{"compound": "reaction Rh(hfac)(CO)2* → Rh(CO)2* + hfac* on Rh(111) precovered with 0.6 hfac per nm²", "system": "1.57 nm² cell, hfac: hexafluoroacetylacetonate", "method": "harmonic transition-state theory on RPBE//rev-vdW-DF2", "remark": "the saddle is mainly another motion than the bond's breaking; may be too fast, as any rise to the separated fragments isn't counted", "log10(kf/s⁻¹) at 200 °C": 4.1, "log10(kf/s⁻¹) at 300 °C": 5.7, "log10(kf/s⁻¹) at 400 °C": 6.8, "log10 of the reactive sticking coefficient at 300 °C, neglecting site blocking by the layer": -14.6}
{"compound": "step Ti(CH3)Cl3* + H* -> TiCl3* + CH4* on Si-terminated C54 TiSi2(111) at 17.6 H per nm² precoverage", "system": "supercell area of 1.36 nm²", "method": "harmonic transition-state theory on r2SCAN+rVV10//rev-vdW-DF2", "remark": "the same calculation in rev-vdW-DF2 missed its lab check on clean surfaces' barriers; the surface itself rearranges; the layer rearranges into a higher form than its reference, and a lower one may exist; it may split as it lands; the layer has a lower arrangement that the search missed; the barrier may be far too high, as the path may not begin at the reactant's lowest pose; the search may have missed a lower arrangement of the layer; may include a further rebuilding of the surface; may be too fast, as any rise to the separated fragments isn't counted", "log10 of the site-normalized forward rate constant in s⁻¹ at unit coverages, 200 °C": -0.8, "log10 of the site-normalized forward rate constant in s⁻¹ at unit coverages, 300 °C": 1.8, "log10 of the site-normalized forward rate constant in s⁻¹ at unit coverages, 400 °C": 3.7}
{"compound": "the reaction Ir(acac)3* → Ir(CH3C(O)CC(CH3)O)(acac)2* + H* on Ir(111) precovered with 23.0 B per nm²", "system": "1.61 nm² cell, acac: acetylacetonate", "method": "harmonic transition-state theory on RPBE//rev-vdW-DF2", "remark": "the layer has a lower arrangement that the search missed; the barrier may be too high, as the path starts above the reactants' lowest state; the search may have missed a lower arrangement of the layer; may be too fast, as any rise to the separated fragments isn't counted", "log10(kf/s⁻¹) at 200 °C": -13.6, "log10(kf/s⁻¹) at 300 °C": -9.2, "log10(kf/s⁻¹) at 400 °C": -6.0, "log10 of the fraction of gas-phase collisions with the surface that lead to reaction at 300 °C": -27.7}
{"compound": "scission of surface-bound SiH3SiH into surface-bound SiH3 and SiH on the Co/Si termination of CoSi2(110)", "method": "harmonic transition-state theory on r2SCAN+rVV10//rev-vdW-DF2", "remark": "the same calculation in rev-vdW-DF2 missed its lab check on barriers; the barrier may be far too high, as the path may not begin at the reactant's lowest pose", "log10(kf/s⁻¹) at 200 °C": 1.3, "log10(kf/s⁻¹) at 300 °C": 3.5, "log10(kf/s⁻¹) at 400 °C": 5.1, "log10 of the reverse rate coefficient in s⁻¹ per surface site at 300 °C, for unit coverages of the reacting species": 0.4}